Within HSE06-D3(BJ)//r2SCAN+rVV10 with a ωB97M-V cluster correction, the reaction O-Ta(NMe2)4* + H2O + H2O → O-Ta(NMe2)3(OH)* + HNMe2 + H2O (co-reactant's ligand exchange; following O-H* + Ta(NMe2)5 → O-Ta(NMe2)4* + HNMe2; the grafted Ta is bonded to one O of the surface) on α-cristobalite SiO2(101) with 4.9 single silanols per nm² (1.63 nm² cell) (remark: r2SCAN+rVV10 missed its lab check on barriers; a barrierless path may exist) is found to have an activation barrier (from the adsorbed state) of 0.35 eV, a transition-state energy (relative to the separated reactants) of -0.82 eV, a reverse barrier (from the adsorbed products) of 0.90 eV and an overall barrier (largest rise from any state to a later one, desorption included) of 1.26 eV.